Simulation summary

r2SCAN+rVV10 run on Ni5V2O10F2 (space group P-1) finished: volume = 10.6 Å³/atom
r2SCAN+rVV10 run on PbNiO3 (space group Pnma, #62) finished: formation energy = -1.14 eV/atom